[GGA-PBEsol] orthorhombic KAgCO₃ (Ibca, orthorhombic), Si_C, 1 of 4 replaced: substitution energy = -1.78 eV
[BEEF-vdW] tetragonal CaCoCuGe₂ (I4̄m2, tetragonal), Ge_Cu (q = 0), 25-atom simulation cell, with respect to the elemental phases (remark: doubtful: it includes the strain energy of another functional's geometry): defect formation enthalpy ΔHf = 1.00 eV
[r²SCAN] Sr12Ag2MgIn (Cmmm): density of electronic states g(E) within roughly 0.4 eV on either side of the Fermi level = 0.955 states/eV per atom, E_mix (ref. Sr₆AgIn and Sr₆AgMg, both I4/mmm) = -0.882 meV atom⁻¹
[GGA-PBEsol] CsKPH (P3m1): volume = 30.3 Å³/atom
[GGA-PBEsol] monoclinic VPt₃(001) surface (P2₁/m, monoclinic), 8.9 Å thick film: computed band-gap energy = 0.00 eV
[HISS] SrZnO2 (P3121), (10-10) surface, 11.4 Å film: ionization potential = 5.79 eV
[r2SCAN+rVV10] monoclinic Ti₄RuNi₃Si₄ (Pm, monoclinic), Bi_Si (site 4 of 4), 1 of 8 replaced: density of electronic states g(E) within roughly 0.4 eV on either side of the Fermi level = 0.617 states/eV per atom
[r²SCAN] orthorhombic SrCd₂(110) surface (Imma, orthorhombic), 8.5 Å thick film: E_surf = 0.75 J/m^2
[HISS] monoclinic CuMnBiSe₃(001) surface (P2₁/m, monoclinic), 16.5 Å thick film (remark: not the ground state): ionization potential = 5.95 eV
[r2SCAN+rVV10] monoclinic Ca₂Mn₃ReO₁₆ (Cm, monoclinic): formation energy per atom = -1.78 eV/atom
[MS-PBEl] trigonal CsK₂At₃(112̄0) surface (P3̄m1, trigonal), 10.4 Å thick film: electron affinity χ = 1.69 eV
[LDA] cubic Nb₂MoCo(110) surface (Fm3̄m, cubic), 8.8 Å thick film (remark: doubtful: it includes the strain energy of another functional's geometry): E_surf = 2.77 J/m^2
[r²SCAN] TaTi3Mo2 (P4/mmm): volume = 16.6 Å³/atom
[r²SCAN] Pt8In15Fe (F-43m): density of electronic states g(E) within roughly 0.4 eV on either side of the Fermi level = 0.436 states/eV per atom, spin polarization around the Fermi energy = -14.31 %, max. atomic spin moment ms = 3.440 μB
[GGA-PBEsol] monoclinic ordered In₀.₈₇₅Ga₀.₁₂₅As₀.₇₅Sb₀.₂₅ (Pm, monoclinic), Va_Sb (q = 0) (next to 4 In), 32-atom simulation cell, with respect to the elemental phases: defect formation enthalpy ΔHf = 2.00 eV
[r2SCAN+D3(BJ)-ATM] tetragonal In₄NPAs₂ (P4̄2m, tetragonal): density of electronic states g(E) within roughly 0.4 eV on either side of the Fermi level = 0.133 states/eV per atom
[GGA-PBEsol] orthorhombic Mg₂ZrIr₃(010) surface (Cmmm, orthorhombic), 6.7 Å thick film: E_surf = 2.31 J/m^2
[r²SCAN] Sc2Cu4Al5Ga (Cmmm): ρ = 4.898 g/cm^3, average nearest-neighbor distance ⟨dNN⟩ = 2.572 Å, lattice constant a = 5.199 Å, b-axis lattice constant = 8.959 Å, c-axis length = 7.987 Å, average distance between Al and its 8 nearest neighbours = 2.544 Å
[r2SCAN+rVV10] triclinic Pt₂Pd₁₃ (P1̄, triclinic): density of electronic states g(E) within roughly 0.4 eV on either side of the Fermi level = 1.647 states/eV per atom
[HISS+SOC] orthorhombic PdAu₄Al(010) surface (Amm2, orthorhombic), 8.0 Å thick film: density of electronic states g(E) within roughly 0.2 eV on either side of the Fermi level = 0.348 states/eV per atom
[HSE] 3R-AgGaO₂, Ru_Ga, 1 of 7 replaced (remark: doubtful: it includes the strain energy of another functional's geometry): substitution energy = 2.45 eV
[SevenNet-l3i5 (machine-learned potential)] trigonal Au₂CuSn₃ (P312, trigonal), Snᵢ (q = 0), 36-atom simulation cell, with respect to the elemental phases: defect formation enthalpy ΔHf = 0.58 eV
[r²SCAN] monoclinic La₂Zn₃Ag₅ (C2, monoclinic): density of electronic states g(E) within roughly 0.4 eV on either side of the Fermi level = 0.618 states/eV per atom
[HSE] TeSe₂, 2D slab: electron affinity χ = 4.99 eV